Computed values

HSE06, on the structure from r²SCAN+U gives Cu2Sc2O5 (copper scandium oxide) (space group No. 33) an optical permittivity ε_opt of 4.36.
DFT-HSE06 gives ZnAlSbTe (space group No. 160) an optical permittivity ε_opt of 8.68, a lowest Γ-point optical vibrational wavenumber of 48 cm^-1 and an ω_max(Γ) with LO–TO splitting of 337 cm^-1.
DFT-r2SCAN predicts that CaGe4O9 (space group No. 5) has an optical permittivity ε_opt of 3.29, a lowest Γ-point optical vibrational wavenumber of 102 cm^-1 and an ω_max(Γ) with LO–TO splitting of 924 cm^-1.
r²SCANh predicts that TmAgS2 (thulium silver sulfide) (space group No. 109) has an optical permittivity ε_opt of 6.42, a lowest Γ-point optical vibrational wavenumber of 17 cm^-1 and an ω_max(Γ) with LO–TO splitting of 326 cm^-1.
r²SCANh predicts that InAl2N3 (space group Cmc21) has an optical permittivity ε_opt of 4.85, a lowest Γ-point optical vibrational wavenumber of 135 cm^-1 and an ω_max(Γ) with LO–TO splitting of 858 cm^-1.
DFT-HSE06 predicts that Sr3Al2O6 (space group I4/mmm) has an optical permittivity ε_opt of 3.29, a lowest Γ-point optical vibrational wavenumber of 99 cm^-1 and an ω_max(Γ) with LO–TO splitting of 776 cm^-1.
r²SCANh predicts that alpha-Bi2Ti4O11 has an optical permittivity ε_opt of 5.61, a lowest Γ-point optical vibrational wavenumber of 48 cm^-1 and an ω_max(Γ) with LO–TO splitting of 977 cm^-1.
r²SCANh predicts that Mo2As2O9 (space group No. 60) has an optical permittivity ε_opt of 4.57, a lowest Γ-point optical vibrational wavenumber of 39 cm^-1 and an ω_max(Γ) with LO–TO splitting of 1047 cm^-1.